At the the learned potential PET-OMat (on structures that it relaxed and DFT didn't) level, SrUO4 (R-3m) (ion: O, by: vacancy) shows a MLIP energy barrier for oxygen migration via the vacancy mechanism of 0.06 eV.